First-principles data

| Crystal | Symmetry | Method | Remark | Magnetization M [μB per atom] |
|---|---|---|---|---|
| MgAc<sub>2</sub>GeO<sub>6</sub> | Fm-3m | r²SCAN | - | 0.00 |
| MgMoO4 | F-43m | PBE | - | 0.00 |
| CaSrNCl | R-3m | r2SCAN+rVV10 | - | 0.00 |
| Be<sub>2</sub>RhCo | Fm-3m | PBEsol | - | 0.14 |
| Nd2ZnGa | P4/mmm | r²SCAN | 4f moments left out | 0.00 |
| BeCN2 | R3m | r²SCAN | - | 0.00 |
| Sr4Ni3C5 | C2/m | r²SCAN | - | 0.00 |
| Cu<sub>2</sub>RbF<sub>5</sub> | Pmc2<sub>1</sub> | r²SCAN | - | 0.00 |
| ReMn<sub>3</sub>O<sub>6</sub> | P2<sub>1</sub>/c | r2SCAN+rVV10 | - | 0.09 |
| ordered W<sub>1.5</sub>Mo<sub>0.5</sub>B | Fmm2 | r²SCAN | - | 0.00 |
| ZnPt<sub>2</sub>V | I4/mmm | r²SCAN | - | 0.00 |
| ordered PtSn<sub>0.5</sub>Si<sub>0.5</sub> | P2<sub>1</sub>/m | r²SCAN | - | 0.00 |